Calculated properties

We ran transition-state theory on HSE06-D3(BJ)//r²SCAN+rVV10 on the etch step (*O)SiF3 + HF(g) + HF(g) → *OH + HF(g) + SiF4(g) (HF breaking the last Si-O back bond, with a second HF as the proton's relay; once the site has reacted with 2 HF) on α-cristobalite SiO2(101) with 4.9 F per nm² (1.63 nm² cell) (remark: r2SCAN+rVV10 missed its lab check on barriers; a lower adsorbed state, with the proton already passed, may exist) and found that its log₁₀[k(25 °C)/s⁻¹] for reaction from the adsorbed complex is -9.6, its log₁₀[k(250 °C)/s⁻¹] for reaction from the adsorbed complex is -0.4 and its log₁₀[k(600 °C)/s⁻¹] for reaction from the adsorbed complex is 4.4.
We ran transition-state theory on rev-vdW-DF2//r²SCAN+rVV10 on the reaction BH3(g) → BH2* + H* (dissociative adsorption) at the two atoms of one dimer (bare Ge and bare Ge) on clean Si(001)-2×1, with its top three layers of Ge (2.36 nm² cell) (remark: r2SCAN+rVV10 missed its lab check on barriers) and found that its lg(k/s⁻¹), adsorbed state → TS, at 400 °C is 11.8, its lg(k/s⁻¹), adsorbed state → TS, at 600 °C is 12.1, its lg(k/s⁻¹), adsorbed state → TS, at 800 °C is 12.3 and its lg(k/s⁻¹), adsorbed state → TS, at 1000 °C is 12.5.